Task: estimate the LAK on r2SCAN geometries result for an In atom (neighbours O at 2.08, 2.09, 2.10 and 2.33 Å; nearest metal Zn at 3.01 Å; 1.84 Å from the defect) with the most spin in its sphere at an O vacancy (charge +1; the missing O was bonded to 2 In and 2 Zn; nearest metals In at 1.8 Å, In at 2.1 Å, Zn at 2.2 Å, Zn at 2.3 Å and Ga at 3.4 Å) in amorphous InGaZnO4 of low density (5.24 g/cm³) (remark: a learned potential made the glass; this form is never the stable one in HSE06).
Answer: s-like net spin within the atom's PAW radius 0.114 electrons, np↑ − np↓ within the atomic PAW sphere 0.108 electrons and spin-up minus spin-down d occupation in the atom's PAW sphere 0.000 electrons

Task: estimate the DFT-r2SCAN result for an O atom (neighbours Ga at 1.84 Å (which has 3 O), Zn at 1.96 Å (4 O), In at 2.23 Å (6 O); 3.27 Å from the defect) at an O vacancy (charge +1; the missing O was bonded to 2 In and 1 Ga; nearest metals Ga at 1.9 Å, In at 2.2 Å, In at 2.3 Å, Zn at 2.9 Å and In at 3.7 Å) in amorphous In-Ga-Zn-O (In:Ga:Zn = 1:2:1) (remark: a learned potential made the glass; this form is never the stable one in HSE06).
Answer: s-like net spin within the atom's PAW radius 0.004 electrons and np↑ − np↓ within the atomic PAW sphere 0.040 electrons

Q: What does DFT-r2SCAN give for an O atom (neighbours Ga at 1.85 Å (which has 3 O), Ga at 1.90 Å (4 O), Zn at 1.96 Å (4 O); 3.06 Å from the defect) at an O vacancy (charge +1; the missing O was bonded to 1 Ga and 3 Zn; nearest metals Ga at 1.8 Å, Zn at 2.1 Å, Zn at 2.7 Å, Ga at 2.8 Å and Zn at 3.1 Å) in amorphous Ga-Zn oxide (Ga:Zn = 1:1) (remark: a learned potential made the glass; this form is never the stable one in HSE06)?
A: The s-like net spin within the atom's PAW radius is 0.005 electrons and the np↑ − np↓ within the atomic PAW sphere is 0.057 electrons.